crystal, space group, case, functional, result
SrBiFeSnO6, R3, on the lattice of SrBiFeTiO6, PBEsol, modulus of rigidity (Hill average) 65.94 GPa; polycrystalline Young's modulus (Hill) 176.1 GPa; C11 294.6 GPa; C12 177.2 GPa; C13 116.5 GPa; C33 230.2 GPa
CaTiSeO6, P312, on the lattice of CaGeSeO6, SevenNet-l3i5 (machine-learned potential), modulus of rigidity (Hill average) 45.93 GPa; polycrystalline Young's modulus (Hill) 121.5 GPa; C11 235.8 GPa; C12 123.1 GPa; C13 61.78 GPa; C33 134.6 GPa
Sn4SSe2Te, P4/mmm, -, SG4, modulus of rigidity (Hill average) 27.94 GPa; polycrystalline Young's modulus (Hill) 71.74 GPa; C11 91.12 GPa; C12 63.47 GPa; C13 9.39 GPa; C33 151.2 GPa
Zr2InN, R3m, -, PET-OMAD-S (machine-learned potential), modulus of rigidity (Hill average) 71.25 GPa; polycrystalline Young's modulus (Hill) 180.3 GPa; C11 226.9 GPa; C12 73.17 GPa; C13 83.17 GPa; C33 218.9 GPa
MnFe4Co2Pd, P4_2/mmc, -, MACE-MPA-0 (machine-learned potential), modulus of rigidity (Hill average) 63.71 GPa; polycrystalline Young's modulus (Hill) 169.6 GPa; Γ-point frequency of the computational cell's topmost phonon branch 287.6 cm⁻¹; energy relative to the ordered I4/mmm structure -17.12 meV atom⁻¹; Hill-averaged Poisson ratio 0.331
Mo3MnIr4, Cmmm, -, PET-OMat-S (machine-learned potential), modulus of rigidity (Hill average) 155.6 GPa; polycrystalline Young's modulus (Hill) 383.5 GPa; Hill-averaged Poisson ratio 0.233; polycrystalline longitudinal sound velocity 5.303 km s⁻¹; transverse acoustic velocity vT in polycrystalline form 3.130 km s⁻¹; Debye temperature ΘD from the average sound velocity 423.1 K
SnTiH6, Fm-3m, -, SevenNet-0 (machine-learned potential), modulus of rigidity (Hill average) 12.24 GPa; polycrystalline Young's modulus (Hill) 33.94 GPa; C11 99.63 GPa; C12 24.91 GPa; C44 4.45 GPa; Hill-averaged Poisson ratio 0.386
Fe2PtPdNi4, P4/mmm, -, SevenNet-0 (machine-learned potential), modulus of rigidity (Hill average) 44.41 GPa; polycrystalline Young's modulus (Hill) 119.6 GPa; C11 154.2 GPa; C12 103.6 GPa; C13 123.1 GPa; C33 183.9 GPa